Calculated properties

We ran r2SCAN+rVV10 on HfSe4Ta in P2/m and found that its interband ε2 (3 eV) is 3.5 and its interband ε2 (5 eV) is 8.3. When Ag8Ca19N7 in Fm-3m is calculated with r²SCAN, the interband ε2 (3 eV) is 6.6 and the interband ε2 (5 eV) is 3.8. We ran r²SCAN on BiCZr6 in R-3 and found that its interband ε2 (3 eV) is 16 and its interband ε2 (5 eV) is 9.2. We ran r²SCAN on Cu4ZnS4 in I-42m and found that its interband ε2 (0.5 eV) is 23, its interband ε2 (0.75 eV) is 5.1, its interband ε2 (1 eV) is 2.0, its interband ε2 (1.25 eV) is 0.93, its interband ε2 (1.5 eV) is 0.45 and its interband ε2 (2 eV) is 0.08. When K2Na3Pb in R-3m is calculated with r²SCAN, the interband ε2 (3 eV) is 3.0 and the interband ε2 (5 eV) is 1.3. When Nb3S4 in P63/m is calculated with r²SCAN, the interband ε2 (0.5 eV) is 20, the interband ε2 (0.75 eV) is 6.6, the interband ε2 (1 eV) is 4.4, the interband ε2 (1.25 eV) is 16, the interband ε2 (1.5 eV) is 18 and the interband ε2 (2 eV) is 11. We ran r²SCAN on IrRuTi2 in Fm-3m and found that its interband ε2 (0.5 eV) is 55, its interband ε2 (0.75 eV) is 26, its interband ε2 (1 eV) is 20, its interband ε2 (1.25 eV) is 18, its interband ε2 (1.5 eV) is 18 and its interband ε2 (2 eV) is 27. We ran r²SCAN on AgGa2In in C2/m and found that its interband ε2 (3 eV) is 8.5 and its interband ε2 (5 eV) is 2.4.